Computed values

When an ordered monolayer of the thiol C12H10S (R-SH → RS* + ½ H2, R = biphenyl-4-yl) on pristine (111) facet of Ir (5.24 molecules per nm², 2 per cell) is calculated with BEEF-vdW on rev-vdW-DF2 geometries (remark: not checked against measurements), the substrate work function before coating is 5.71 eV.
We ran rev-vdW-DF2 on an ordered monolayer of the amine C18H39N (R-NH2 → RNH2*, R = octadecyl) on pristine (0001) facet of Ti (5.39 molecules per nm², 2 per cell) (remark: not checked against measurements; r2SCAN+rVV10's magnetism here may be an artefact) and found that its substrate work function before coating is 4.55 eV.
When an ordered monolayer of the carboxylic acid C12H22O2 (R-COOH → RCOO* + ½ H2, R = undec-10-enyl) on pristine (111) facet of Ag (5.56 molecules per nm², 2 per cell) is calculated with optB88-vdW on rev-vdW-DF2 geometries (remark: not checked against measurements; noisy by about 0.05 eV), the substrate work function before coating is 4.79 eV.
When an ordered monolayer of C6H6O (R-OH → RO* + ½ H2, R = phenyl) on pristine (111) facet of Pt (4.28 molecules per nm², 2 per cell) is calculated with optB88-vdW on rev-vdW-DF2 geometries (remark: not checked against measurements; noisy by about 0.05 eV), the substrate work function before coating is 5.99 eV.